Simulation summary

formula, space group, functional, formation energy per atom [eV/atom], expt.
Li2CrCl4, C2/m, r2SCAN+U, -1.75, -
TlBi(SeO3)2, P-3m1, DFT-r2SCAN, -0.93, -
Zr2TiCl6, Cm, r2SCAN+rVV10, -1.97, -
NdMnReO6, Pna21, r2SCAN+U, -2.53, -
Na2CuAu3, R-3m, DFT-r2SCAN, -0.32, -
Li2AuIn, F-43m, DFT-r2SCAN, -0.52, -
stishovite (silica), -, HSEsol, -2.91, "formation enthalpy = -874.4 kJ/mol (stishovite, 298 K)"
LiBe2CrO4, P3m1, r2SCAN+U, -2.67, -